DFT results

Within HSE06, orthorhombic tantalum zinc nitride (Ta<sub>3</sub>ZnN) [Cmcm, no. 63] (remark: doubtful: it includes the strain energy of another functional's geometry) is found to have a formation energy of -0.60 eV atom⁻¹.
wurtzite CdSe [P63mc] was studied in HSE06+D3(BJ), where its formation energy equals -0.69 eV atom⁻¹. In the lab, it shows a formation enthalpy of -143.1 kJ/mol (α, 298 K).
Within r2SCAN, Ca5Ga2As4 [Cmce] is found to have a formation energy of -0.98 eV atom⁻¹.
tetragonal Mn-Co-Pd compound MnCo<sub>2</sub>Pd<sub>9</sub> [P4/mmm, no. 123] was studied in PET-OMat-S (machine-learned potential), where its formation energy equals -0.06 eV atom⁻¹.
Within MS-PBEl, monoclinic S<sub>4</sub>SnTe<sub>2</sub>Ti<sub>2</sub> [Cm, no. 8] (remark: doubtful: it includes the strain energy of another functional's geometry) is found to have a formation energy of -0.78 eV atom⁻¹.
Within LDA, trigonal CaH<sub>2</sub>O<sub>2</sub> [P-3m1, no. 164] (remark: doubtful: it includes the strain energy of another functional's geometry) is found to have a formation energy of -2.17 eV atom⁻¹. When it is measured, the formation enthalpy is -986 kJ/mol (298 K).
Within PBEsol, trigonal copper aluminum fluoride (CuAlF<sub>6</sub>) [P-3, no. 147] (remark: doubtful) is found to have a formation energy of -2.45 eV atom⁻¹.
tetragonal Ca-Pb-Al compound Ca<sub>5</sub>Pb<sub>4</sub>Al [P4/mmm, no. 123] was studied in PBEsol, where its formation energy equals -0.50 eV atom⁻¹.
HfW4Se5Te5 [P3m1] was studied in HSE06 (remark: doubtful: it includes the strain energy of another functional's geometry), where its formation energy equals -0.22 eV atom⁻¹.
Within PBEsol, orthorhombic Ag<sub>2</sub>GeS<sub>4</sub>Sr [Pmn2<sub>1</sub>, no. 31] is found to have a formation energy of -0.72 eV atom⁻¹.
cubic lithium vanadium ruthenium silicide (LiVRuSi) [F-43m, no. 216] was studied in r2SCAN, where its formation energy equals -0.53 eV atom⁻¹.
monoclinic niobium hafnium platinum sulfide (NbHfPt<sub>2</sub>S<sub>8</sub>) [C2/m, no. 12] was studied in rVV10, where its formation energy equals -0.92 eV atom⁻¹.